Relaxed structures from a DFT study of Al on Si's site next to Be on Si's site in SiC (P63mc)

They can include metastable forms and reference structures, such as a clean host or a free molecule. Learned potentials proposed many of the starting structures, and made any amorphous part.

A periodic cell (AlBeC200Si198, charge -2, net moment 1 μB), relaxed in HSE06:
400
Lattice="15.3638 0 0 -7.6819 13.3055 0 0 0 20.1123" pbc="T T T"
Si -1.537 2.662 -0.001
Si 10.753 2.662 -0.002
Si -3.074 5.323 0
Si -0.001 5.322 -0.001
Si -1.538 7.984 -0.002
Si 4.609 7.983 -0.002
Si 6.146 10.645 -0.002
C 0 0 1.884
C 3.073 0 1.883
C 6.146 0 1.881
C 9.218 0 1.884
C 12.29 0 1.884
C -1.537 2.661 1.886
C 1.536 2.661 1.884
C 4.609 2.661 1.883
C 7.682 2.661 1.883
C 10.754 2.661 1.885
C -3.073 5.323 1.886
C 0 5.323 1.886
C 3.073 5.323 1.884
C 6.146 5.323 1.884
C 9.218 5.322 1.885
C -4.609 7.983 1.885
C -1.537 7.984 1.885
C 1.536 7.984 1.884
C 4.609 7.984 1.884
C 7.682 7.983 1.885
C -6.146 10.644 1.885
C -3.073 10.644 1.883
C 0 10.645 1.884
C 3.073 10.645 1.884
C 6.145 10.644 1.884
Si 0.002 1.775 2.517
Si 3.072 1.774 2.515
Si 6.145 1.774 2.513
Si 9.218 1.774 2.514
Si 12.291 1.774 2.515
Si -1.536 4.435 2.516
Si 1.537 4.434 2.517
Si 4.609 4.435 2.514
Si 7.682 4.435 2.515
Si 10.755 4.435 2.516
Si -3.073 7.096 2.516
Si 0 7.096 2.515
Si 3.073 7.096 2.514
Si 6.145 7.096 2.515
Si 9.218 7.096 2.515
Si -4.609 9.758 2.515
Si -1.536 9.758 2.514
Si 1.536 9.758 2.514
Si 4.609 9.757 2.515
Si 7.682 9.758 2.515
Si -6.145 12.419 2.514
Si -3.072 12.419 2.513
Si -0.001 12.419 2.514
Si 3.073 12.419 2.514
Si 6.146 12.419 2.514
C 0.002 1.774 4.406
C 3.074 1.774 4.403
C 6.149 1.773 4.401
C 9.22 1.773 4.404
C 12.291 1.773 4.404
C -1.535 4.435 4.405
C 1.538 4.434 4.406
C 4.61 4.435 4.403
C 7.683 4.435 4.405
C 10.756 4.435 4.406
C -3.072 7.096 4.406
C 0.001 7.097 4.404
C 3.073 7.098 4.402
C 6.146 7.096 4.405
C 9.219 7.096 4.406
C -4.608 9.757 4.405
C -1.535 9.757 4.404
C 1.537 9.757 4.405
C 4.609 9.757 4.405
C 7.682 9.757 4.405
C -6.145 12.418 4.403
C -3.07 12.417 4.401
C 0.001 12.418 4.404
C 3.073 12.418 4.405
C 6.145 12.417 4.402
Si 0 -0.001 5.03
Si 3.076 -0.001 5.029
Si 6.146 0 5.03
Si 9.219 0 5.029
Si 12.292 0 5.03
Si -1.534 2.659 5.031
Si 1.539 2.66 5.043
Si 4.612 2.659 5.029
Si 7.682 2.66 5.029
Si 10.756 2.66 5.03
Si -3.07 5.321 5.032
Si 0.003 5.322 5.031
Si 3.074 5.323 5.03
Si 6.145 5.321 5.031
Si 9.219 5.321 5.03
Si -4.608 7.984 5.03
Si -1.534 7.983 5.03
Si 1.538 7.983 5.03
Si 4.609 7.983 5.03
Si 7.682 7.983 5.03
Si -6.145 10.646 5.031
Si -3.071 10.645 5.029
Si 0.001 10.644 5.029
Si 3.073 10.644 5.029
Si 6.146 10.645 5.03
C 6.148 -0.001 6.911
C 9.22 -0.001 6.913
C 12.292 -0.001 6.913
C 1.542 2.658 6.923
C 4.618 2.657 6.902
C 7.686 2.66 6.91
C 10.756 2.66 6.913
C 13.827 2.658 6.907
C -3.07 5.321 6.915
C 0.002 5.325 6.907
C 3.075 5.327 6.904
C 6.147 5.322 6.912
C 9.22 5.322 6.914
C -4.608 7.983 6.914
C -1.535 7.983 6.913
C 1.538 7.983 6.913
C 4.61 7.984 6.912
C 7.683 7.983 6.914
C -6.145 10.644 6.912
C -3.069 10.642 6.91
C 0.001 10.644 6.913
C 3.074 10.644 6.913
C 6.146 10.643 6.912
C -4.602 13.3 6.902
C 7.68 13.301 6.904
Si 7.681 0.887 7.545
Si 10.757 0.886 7.545
Si 13.833 0.887 7.546
Si 6.147 3.545 7.55
Si 9.219 3.546 7.545
Si 12.295 3.544 7.549
Si -1.531 6.208 7.549
Si 1.54 6.204 7.546
Si 4.609 6.208 7.549
Si 7.681 6.208 7.546
Si 10.757 6.208 7.546
Si -3.07 8.871 7.545
Si 0.002 8.869 7.545
Si 3.074 8.869 7.545
Si 6.146 8.87 7.545
Si 9.219 8.872 7.546
Si -4.605 11.532 7.55
Si -1.536 11.532 7.546
Si 1.537 11.531 7.545
Si 4.611 11.531 7.545
Si 7.683 11.533 7.549
Si 1.542 0.87 7.558
Si 4.607 0.888 7.551
Si -0.002 3.549 7.559
Si 3.09 3.552 7.558
C 1.543 0.786 9.401
C 4.61 0.887 9.431
C 7.684 0.886 9.434
C 10.755 0.885 9.435
C 13.83 0.885 9.434
C 6.167 3.547 9.429
C 9.222 3.547 9.434
C 12.279 3.545 9.437
C -0.066 3.587 9.413
C 3.163 3.593 9.401
C -1.539 6.222 9.437
C 1.539 6.208 9.434
C 4.618 6.225 9.437
C 7.685 6.21 9.435
C 10.756 6.209 9.435
C -3.07 8.868 9.434
C 0.002 8.871 9.435
C 3.073 8.872 9.435
C 6.146 8.87 9.435
C 9.219 8.868 9.435
C -4.597 11.513 9.429
C -1.534 11.53 9.434
C 1.537 11.531 9.435
C 4.609 11.53 9.435
C 7.673 11.516 9.437
Si 6.136 0.006 10.058
Si 9.217 0.001 10.057
Si 12.298 0.002 10.056
Al 1.576 2.638 10.052
Si -1.529 2.669 10.053
Si 4.612 2.667 10.082
Si 7.683 2.663 10.058
Si 10.753 2.661 10.057
Si -3.069 5.32 10.055
Si -0.003 5.312 10.053
Si 3.086 5.31 10.053
Si 6.145 5.316 10.058
Si 9.219 5.321 10.056
Si -4.608 7.984 10.056
Si -1.537 7.985 10.057
Si 1.538 7.977 10.056
Si 4.613 7.984 10.057
Si 7.683 7.983 10.057
Si -6.14 10.648 10.058
Si -3.074 10.642 10.058
Si -0.002 10.646 10.057
Si 3.073 10.644 10.056
Si 6.147 10.641 10.057
Si -7.665 13.301 10.053
Si -4.612 13.3 10.082
C 6.143 0.001 11.94
C 9.217 -0.001 11.943
C 4.613 2.668 11.935
C 7.686 2.659 11.943
C 10.752 2.66 11.944
C 13.817 2.659 11.946
C -3.072 5.322 11.944
C -0.004 5.332 11.946
C 3.075 5.327 11.945
C 6.143 5.327 11.944
C 9.218 5.322 11.942
C -4.609 7.983 11.942
C -1.537 7.987 11.944
C 1.537 7.986 11.944
C 4.609 7.987 11.944
C 7.681 7.984 11.943
C -3.069 10.642 11.943
C 0 10.646 11.943
C 3.072 10.645 11.943
C 6.142 10.642 11.944
C 9.213 10.644 11.944
C -4.613 13.299 11.935
C 4.608 13.304 11.944
C 7.679 13.301 11.945
C 1.422 2.727 12.002
Be 3.234 1.681 12.617
Si -0.002 1.762 12.599
Si 6.11 1.789 12.556
Si 9.212 1.775 12.569
Si 12.289 1.774 12.571
Si -1.53 4.432 12.57
Si 1.546 4.443 12.599
Si 4.6 4.399 12.56
Si 7.674 4.433 12.565
Si 10.754 4.435 12.568
Si -3.072 7.097 12.568
Si 0 7.098 12.571
Si 3.076 7.09 12.568
Si 6.144 7.092 12.567
Si 9.217 7.097 12.567
Si -4.611 9.765 12.565
Si -1.54 9.763 12.57
Si 1.535 9.758 12.569
Si 4.609 9.757 12.57
Si 7.685 9.761 12.567
Si -6.119 12.445 12.56
Si -3.103 12.442 12.556
Si -0.011 12.425 12.566
Si 3.071 12.42 12.569
Si 6.153 12.419 12.568
C -0.016 1.766 14.487
C 3.064 1.779 14.462
C 6.14 1.777 14.458
C 9.214 1.775 14.464
C 12.285 1.774 14.466
C -1.536 4.435 14.467
C 4.606 4.439 14.463
C 7.68 4.436 14.461
C 10.753 4.436 14.463
C 1.536 4.453 14.487
C -3.074 7.097 14.463
C -0.003 7.101 14.466
C 3.072 7.101 14.465
C 6.145 7.098 14.463
C 9.217 7.097 14.462
C -4.611 9.759 14.461
C -1.539 9.761 14.464
C 1.534 9.76 14.463
C 4.607 9.759 14.465
C 7.68 9.758 14.463
C -6.15 12.419 14.463
C -3.078 12.422 14.458
C -0.004 12.421 14.462
C 3.07 12.419 14.463
C 6.141 12.417 14.465
Si 3.065 0.034 15.057
Si 6.134 0.007 15.071
Si 9.213 0.001 15.079
Si 12.29 0 15.081
Si 1.556 2.65 15.055
Si 4.576 2.651 15.057
Si 7.669 2.659 15.075
Si 10.75 2.661 15.081
Si 13.826 2.658 15.088
Si -3.072 5.322 15.081
Si 0.002 5.325 15.088
Si 3.075 5.323 15.085
Si 6.137 5.318 15.076
Si 9.214 5.322 15.079
Si -4.611 7.987 15.079
Si -1.538 7.988 15.081
Si 1.536 7.984 15.081
Si 4.608 7.983 15.08
Si 7.68 7.985 15.079
Si -0.004 10.649 15.079
Si 3.071 10.646 15.081
Si 6.145 10.646 15.08
Si -6.146 10.654 15.076
Si -3.078 10.657 15.075
Si -7.681 13.303 15.085
C 6.142 0.002 16.966
C 9.216 0.001 16.969
C 12.289 0.001 16.971
C 1.53 2.665 16.968
C 4.609 2.665 16.968
C 7.68 2.663 16.968
C 10.752 2.663 16.971
C 13.822 2.664 16.977
C -0.005 5.326 16.977
C 3.074 5.326 16.976
C 6.145 5.324 16.969
C 9.217 5.323 16.969
C 12.289 5.324 16.971
C -4.611 7.984 16.969
C -1.539 7.985 16.971
C 1.535 7.985 16.971
C 4.609 7.984 16.971
C 7.681 7.984 16.97
C -3.075 10.646 16.968
C -0.002 10.646 16.969
C 3.071 10.645 16.97
C 6.144 10.645 16.971
C 9.217 10.644 16.969
C -4.612 13.304 16.968
C 7.679 13.303 16.976
Si 1.538 0.891 17.59
Si 4.602 0.891 17.588
Si 7.676 0.889 17.592
Si 10.752 0.888 17.596
Si 13.828 0.888 17.597
Si 0.002 3.547 17.596
Si 3.07 3.544 17.59
Si 6.139 3.547 17.592
Si 9.214 3.548 17.595
Si 12.289 3.549 17.599
Si -1.538 6.211 17.599
Si 1.536 6.209 17.597
Si 4.609 6.208 17.597
Si 7.679 6.209 17.595
Si 10.753 6.211 17.596
Si -3.075 8.874 17.595
Si -0.002 8.872 17.596
Si 3.072 8.871 17.596
Si 6.145 8.871 17.596
Si 9.217 8.873 17.595
Si -4.611 11.538 17.592
Si -1.541 11.536 17.592
Si 1.534 11.533 17.595
Si 4.609 11.532 17.596
Si 7.682 11.532 17.597
C 1.535 0.888 19.489
C 4.608 0.888 19.487
C 7.681 0.888 19.488
C 10.753 0.888 19.49
C 13.826 0.888 19.492
C -0.002 3.55 19.492
C 3.071 3.549 19.489
C 6.145 3.55 19.49
C 9.217 3.549 19.489
C 12.289 3.55 19.492
C -1.539 6.211 19.492
C 1.535 6.21 19.492
C 4.609 6.21 19.492
C 7.682 6.21 19.49
C 10.753 6.21 19.49
C -3.074 8.871 19.489
C -0.001 8.871 19.49
C 3.072 8.871 19.49
C 6.145 8.871 19.49
C 9.218 8.87 19.49
C -4.61 11.531 19.49
C -1.538 11.532 19.488
C 1.535 11.532 19.489
C 4.608 11.532 19.49
C 7.681 11.531 19.492
Si 0.001 0.001 20.11
Si 3.072 0.001 20.107
Si 6.143 0.002 20.107
Si 9.216 0.001 20.109
Si 12.29 0.001 20.11
Si 1.536 2.662 20.109
Si 4.608 2.661 20.107
Si 7.68 2.662 20.109
Si 3.072 5.321 20.11
Si 6.145 5.322 20.11
Si 9.217 5.323 20.11
Si -4.61 7.984 20.11
Si 1.535 7.984 20.11
Si 7.682 7.984 20.11
Si -6.145 10.645 20.11
Si -3.075 10.646 20.109
Si -0.002 10.646 20.109
Si 3.072 10.645 20.11

A periodic cell (AlBeC200Si198, net moment 1 μB), relaxed in DD-r2SCAN (15.1% exact exchange):
400
Lattice="15.3472 0 0 -7.6736 13.291 0 0 0 20.0951" pbc="T T T"
Si 9.208 0.002 -0.002
Si 12.277 0.002 -0.002
Si -1.536 2.66 -0.002
Si 7.673 2.66 -0.002
Si 10.742 2.66 -0.001
Si -3.07 5.318 -0.001
Si -0.001 5.318 -0.002
Si 6.139 5.318 -0.002
Si 9.208 5.318 -0.001
Si -4.605 7.975 -0.001
Si -1.536 7.976 -0.002
Si 1.534 7.975 -0.002
Si 4.604 7.975 -0.002
Si 7.673 7.976 -0.002
Si 3.069 10.634 -0.001
C -0.001 0.003 1.881
C 3.069 0.004 1.879
C 6.139 0.003 1.881
C 9.208 0.002 1.882
C 12.277 0.002 1.882
C -1.536 2.661 1.883
C 1.533 2.662 1.88
C 4.605 2.662 1.88
C 7.674 2.661 1.883
C 10.742 2.661 1.883
C -3.07 5.319 1.884
C -0.001 5.319 1.882
C 3.069 5.319 1.881
C 6.139 5.319 1.882
C 9.208 5.319 1.884
C -4.605 7.977 1.884
C -1.536 7.977 1.883
C 1.534 7.977 1.883
C 4.604 7.977 1.883
C 7.674 7.977 1.883
C -6.139 10.637 1.882
C -3.07 10.637 1.882
C 0 10.635 1.882
C 3.069 10.634 1.883
C 6.138 10.635 1.882
Si -0.001 1.775 2.509
Si 3.069 1.776 2.508
Si 6.139 1.775 2.509
Si 9.208 1.774 2.511
Si 12.277 1.774 2.511
Si -1.536 4.433 2.511
Si 1.534 4.434 2.509
Si 4.604 4.434 2.509
Si 7.673 4.433 2.511
Si 10.742 4.432 2.512
Si -3.07 7.091 2.512
Si -0.001 7.091 2.511
Si 3.069 7.091 2.511
Si 6.139 7.091 2.511
Si 9.208 7.091 2.512
Si -4.605 9.75 2.508
Si 1.534 9.748 2.511
Si 4.604 9.748 2.511
Si -1.536 9.751 2.507
Si 7.674 9.751 2.507
Si -6.139 12.411 2.508
Si -3.071 12.411 2.508
Si 0 12.408 2.509
Si 3.069 12.407 2.511
Si 6.137 12.408 2.509
C -0.002 1.775 4.399
C 3.069 1.779 4.392
C 6.14 1.775 4.399
C 9.208 1.774 4.402
C 12.277 1.774 4.402
C -1.536 4.433 4.402
C 1.533 4.436 4.398
C 4.604 4.436 4.398
C 7.674 4.433 4.402
C 10.742 4.433 4.403
C -3.071 7.093 4.404
C -0.002 7.093 4.402
C 3.069 7.092 4.402
C 6.14 7.093 4.402
C 9.209 7.093 4.404
C 1.534 9.749 4.402
C 4.604 9.749 4.402
C -4.605 9.752 4.399
C -1.534 9.75 4.4
C 7.672 9.75 4.4
C -6.139 12.414 4.396
C -3.07 12.414 4.396
C 0.002 12.407 4.398
C 3.069 12.407 4.401
C 6.136 12.407 4.398
Si 3.069 0.006 5.034
Si 6.142 0.002 5.018
Si 9.209 0.002 5.022
Si 12.276 0.002 5.022
Si 15.343 0.002 5.018
Si -1.535 2.66 5.022
Si 1.535 2.661 5.017
Si 4.602 2.661 5.017
Si 7.673 2.66 5.022
Si 10.742 2.66 5.023
Si -3.07 5.319 5.023
Si -0.001 5.319 5.021
Si 3.069 5.318 5.022
Si 6.139 5.319 5.021
Si 9.208 5.319 5.023
Si -4.605 7.98 5.024
Si -1.538 7.98 5.023
Si 1.534 7.977 5.023
Si 4.604 7.977 5.023
Si 7.676 7.98 5.023
Si -0.001 10.638 5.021
Si 3.069 10.636 5.022
Si 6.138 10.637 5.021
Si -6.129 10.651 5.012
Si -3.08 10.651 5.012
C 3.069 0.016 6.892
C 6.151 0.003 6.896
C 9.211 0.002 6.906
C 12.274 0.002 6.906
C 15.334 0.003 6.896
C -1.538 2.661 6.906
C 1.534 2.665 6.895
C 4.604 2.665 6.895
C 7.675 2.661 6.906
C 10.742 2.66 6.907
C -3.071 5.318 6.908
C -0.001 5.32 6.905
C 3.069 5.318 6.906
C 6.138 5.32 6.905
C 9.209 5.318 6.908
C -4.605 7.974 6.91
C -1.534 7.977 6.908
C 1.534 7.976 6.908
C 4.604 7.976 6.908
C 7.672 7.977 6.908
C -2.984 10.591 6.876
C 0.005 10.633 6.906
C 3.069 10.633 6.906
C 6.133 10.633 6.906
C 9.121 10.591 6.876
Si 1.521 0.878 7.535
Si 4.616 0.878 7.535
Si 7.679 0.89 7.538
Si 10.742 0.889 7.537
Si 13.806 0.89 7.538
Si -0.003 3.543 7.537
Si 3.069 3.54 7.532
Si 6.141 3.543 7.537
Si 9.209 3.545 7.537
Si 12.276 3.545 7.537
Si -1.538 6.2 7.539
Si 1.535 6.203 7.537
Si 4.603 6.203 7.537
Si 7.676 6.2 7.539
Si 10.742 6.2 7.538
Si 0 8.863 7.54
Si 3.069 8.862 7.537
Si 6.138 8.863 7.54
Si -1.527 11.541 7.549
Si 1.538 11.526 7.54
Si 4.599 11.526 7.54
Si 7.665 11.541 7.549
Si -3.085 8.858 7.552
Si 9.223 8.859 7.552
Be -4.605 11.674 7.644
C -4.605 11.345 9.349
C 1.45 0.92 9.383
C 4.688 0.92 9.383
C 7.694 0.886 9.427
C 10.742 0.887 9.426
C 13.791 0.886 9.427
C 3.069 3.539 9.421
C 9.21 3.547 9.426
C 12.275 3.547 9.426
C -0.01 3.556 9.424
C 6.147 3.556 9.424
C -1.537 6.203 9.427
C 1.535 6.202 9.426
C 4.603 6.202 9.426
C 7.674 6.203 9.427
C 10.742 6.202 9.428
C -3.065 8.842 9.431
C 9.203 8.842 9.431
C 0.002 8.861 9.429
C 3.069 8.861 9.427
C 6.135 8.861 9.429
C -1.527 11.522 9.431
C 1.538 11.52 9.428
C 4.6 11.52 9.428
C 7.664 11.522 9.431
Al 3.069 0.039 10.012
Si 6.149 0.014 10.044
Si 9.214 0.002 10.05
Si 12.271 0.002 10.05
Si 15.336 0.014 10.044
Si 1.525 2.653 10.037
Si 4.613 2.653 10.037
Si 7.676 2.658 10.047
Si 10.742 2.658 10.048
Si 13.809 2.658 10.047
Si 0.001 5.319 10.049
Si 3.069 5.31 10.046
Si 6.137 5.319 10.049
Si 1.537 7.973 10.049
Si 4.601 7.973 10.049
Si 3.069 10.632 10.05
Si -3.07 5.315 10.051
Si 9.208 5.315 10.051
Si -1.524 7.97 10.056
Si 7.662 7.97 10.056
Si 10.742 7.969 10.059
Si -3.053 10.625 10.054
Si 0.005 10.634 10.051
Si 6.133 10.634 10.051
Si 9.191 10.625 10.054
C 1.534 2.651 11.926
C 4.603 2.651 11.926
C 7.674 2.657 11.931
C 10.742 2.658 11.932
C 13.811 2.657 11.931
C -3.07 5.315 11.933
C 0.001 5.314 11.932
C 3.069 5.312 11.93
C 6.137 5.314 11.932
C 9.207 5.315 11.933
C -1.532 7.971 11.936
C 1.535 7.972 11.933
C 4.603 7.972 11.933
C 7.669 7.971 11.935
C 10.742 7.972 11.937
C -3.064 10.627 11.937
C 0.002 10.631 11.934
C 3.069 10.631 11.933
C 6.136 10.631 11.934
C 9.202 10.627 11.937
C -1.533 13.289 11.932
C 1.536 13.289 11.933
C 4.602 13.289 11.933
C 7.671 13.289 11.932
C -4.605 13.264 11.989
Si 0.001 1.768 12.558
Si 3.069 1.754 12.555
Si 6.137 1.768 12.558
Si 9.208 1.771 12.56
Si 12.277 1.771 12.56
Si -1.534 4.427 12.56
Si 1.536 4.422 12.558
Si 4.602 4.422 12.558
Si 7.672 4.427 12.56
Si 10.742 4.429 12.561
Si -3.068 7.086 12.563
Si 0.003 7.084 12.563
Si 3.069 7.084 12.56
Si 6.135 7.084 12.563
Si 9.206 7.086 12.563
Si -4.605 9.747 12.561
Si -1.531 9.744 12.565
Si 1.535 9.745 12.562
Si 4.602 9.745 12.562
Si 7.669 9.744 12.565
Si -6.136 12.405 12.567
Si -3.073 12.405 12.567
Si -0.001 12.405 12.561
Si 3.069 12.404 12.563
Si 6.139 12.405 12.561
C 1.534 4.428 14.449
C 4.604 4.428 14.449
C -0.001 1.77 14.45
C 3.069 1.772 14.452
C 6.139 1.77 14.45
C 9.208 1.771 14.45
C 12.277 1.771 14.45
C -1.535 4.429 14.45
C 7.673 4.429 14.45
C 10.742 4.43 14.451
C -3.069 7.087 14.452
C 0.001 7.086 14.452
C 3.069 7.086 14.45
C 6.137 7.086 14.452
C 9.207 7.087 14.452
C -4.605 9.747 14.452
C -1.533 9.743 14.454
C 1.535 9.745 14.452
C 4.603 9.745 14.452
C 7.671 9.743 14.454
C -6.148 12.398 14.461
C -3.062 12.398 14.461
C 0.001 12.403 14.451
C 3.069 12.403 14.452
C 6.136 12.403 14.451
Si 9.208 -0.001 15.071
Si 12.277 -0.001 15.071
Si -1.534 2.656 15.07
Si 1.535 2.655 15.07
Si 4.603 2.655 15.07
Si 7.672 2.656 15.07
Si 10.742 2.657 15.071
Si -3.07 5.315 15.071
Si 0.001 5.314 15.07
Si 3.069 5.313 15.069
Si 6.137 5.314 15.07
Si 9.207 5.315 15.071
Si -4.605 7.975 15.072
Si -1.534 7.973 15.073
Si 1.535 7.973 15.072
Si 4.603 7.973 15.072
Si 7.672 7.973 15.073
Si -3.067 10.631 15.075
Si 0.001 10.632 15.072
Si 3.069 10.632 15.072
Si 6.137 10.632 15.072
Si 9.205 10.631 15.075
Si -4.605 13.287 15.066
Si -1.534 13.288 15.074
Si 7.671 13.288 15.074
C 3.069 -0.001 16.954
C 6.14 0 16.958
C 9.208 0 16.956
C 12.277 0 16.956
C 15.345 0 16.958
C -1.536 2.658 16.955
C 1.534 2.658 16.955
C 4.604 2.658 16.955
C 7.674 2.658 16.955
C 10.742 2.658 16.955
C -3.07 5.316 16.955
C 0 5.316 16.955
C 3.069 5.315 16.954
C 6.138 5.316 16.955
C 9.208 5.316 16.955
C -4.605 7.974 16.956
C -1.535 7.974 16.956
C 1.535 7.974 16.956
C 4.603 7.974 16.956
C 7.673 7.974 16.956
C -3.07 10.63 16.958
C 0 10.632 16.956
C 3.069 10.632 16.956
C 6.138 10.632 16.956
C 9.207 10.63 16.958
Si 1.534 0.885 17.582
Si 4.603 0.885 17.582
Si 7.674 0.886 17.584
Si 10.742 0.886 17.583
Si 13.811 0.886 17.584
Si -0.001 3.544 17.583
Si 3.069 3.543 17.582
Si 6.138 3.544 17.583
Si 9.208 3.544 17.583
Si 12.277 3.544 17.583
Si -1.535 6.202 17.583
Si 1.534 6.202 17.583
Si 4.603 6.202 17.583
Si 7.673 6.202 17.583
Si 10.742 6.202 17.583
Si -3.07 8.86 17.584
Si 0 8.86 17.583
Si 3.069 8.86 17.584
Si 6.138 8.86 17.583
Si 9.208 8.86 17.584
Si -4.605 11.519 17.583
Si -1.535 11.519 17.584
Si 1.534 11.519 17.583
Si 4.603 11.519 17.583
Si 7.673 11.519 17.584
C 1.534 0.887 19.472
C 4.604 0.887 19.472
C 7.674 0.888 19.474
C 10.742 0.888 19.473
C 13.811 0.888 19.474
C -0.001 3.546 19.473
C 3.069 3.545 19.472
C 6.139 3.546 19.473
C 9.208 3.546 19.474
C 12.277 3.546 19.474
C -1.536 6.203 19.474
C 1.534 6.203 19.473
C 4.604 6.203 19.473
C 7.673 6.203 19.474
C 10.742 6.204 19.474
C -3.07 8.861 19.475
C -0.001 8.861 19.474
C 3.069 8.861 19.474
C 6.138 8.861 19.474
C 9.208 8.861 19.475
C -4.605 11.52 19.473
C -1.535 11.52 19.474
C 1.534 11.52 19.474
C 4.603 11.52 19.474
C 7.673 11.52 19.474
Si -0.001 0.002 20.092
Si 3.069 0.002 20.091
Si 6.139 0.002 20.092
Si 1.534 2.66 20.092
Si 4.604 2.66 20.092
Si 3.069 5.317 20.092
Si -6.139 10.635 20.092
Si -3.07 10.635 20.092
Si 0 10.634 20.093
Si 6.138 10.634 20.093
